Simulation summary

We ran PBEsol on Si: the Si(001) surface with 2 C and 1 O added, structure 4b5051 and found that its relative energy (starting structure = 0) is -1.85 eV. We ran PBEsol on HfO2: polar orthorhombic HfO2 with 1 Sr and 2 H added, and 1 Hf and 1 O removed, in charge state +1, structure 6f47f4 and found that its relative energy (starting structure = 0) is -0.08 eV. We ran PBEsol on ZrO2: monoclinic ZrO2 with 2 Al and 1 Cl added, and 2 Zr removed, in charge state −1, structure ad2f40 and found that its relative energy (starting structure = 0) is -0.84 eV.